Simulation summary

* Mg5Zr2Ta2 [Immm]: optB88-vdW (remark: doubtful: it includes the strain energy of another functional's geometry) formation energy referenced to the I4/mmm phases of Mg5Zr4 and Mg5Ta4 19.48 meV per atom